- TiTa2Se4 (110) (space group No. 12), slab thickness = 13.1 Å: DFT-r2SCAN average DOS within approximately ±0.2 eV of the Fermi level 0.271 states/eV per atom, spin polarization P close to the Fermi level 75.85 %, largest on-site spin moment 1.284 μ_B
- Nb5W4 (100) (space group No. 139), slab thickness = 9.7 Å: DFT-PBEsol (remark: doubtful) average DOS within approximately ±0.2 eV of the Fermi level 1.016 states/eV per atom
- LaAg5Zn7 (100) (space group No. 5), slab thickness = 9.1 Å: DFT-HSE06 average DOS within approximately ±0.2 eV of the Fermi level 0.305 states/eV per atom
- Fe3As (10-10) (space group No. 194), slab thickness = 13.0 Å: mBEEF average DOS within approximately ±0.2 eV of the Fermi level 0.493 states/eV per atom, spin polarization P close to the Fermi level -14.48 %, largest on-site spin moment 2.748 μ_B
- WSi2C3 (space group No. 44): BLYP average DOS within approximately ±0.2 eV of the Fermi level 0.415 states/eV per atom
- IrRh4, (110)-cut slab, ~8 Å thick ({210} of the parent cubic lattice): mBEEF average DOS within approximately ±0.2 eV of the Fermi level 1.333 states/eV per atom
- Pd2Bi (10-10) (space group No. 189), slab thickness = 13.3 Å: HSEsol average DOS within approximately ±0.2 eV of the Fermi level 0.372 states/eV per atom
- rock-salt AgF (space group Fm-3m), (001) surface, 7.3 Å film: DFT (LDA) average DOS within approximately ±0.2 eV of the Fermi level 0.297 states/eV per atom